Simulation summary

Within DFT (PBEsol), a (11-20)-oriented surface of Zn$_3$SeTe$_2$ [P3m1, No. 156] (film thickness 8.4 Å) is found to have a VBM depth below vacuum of 5.33 eV.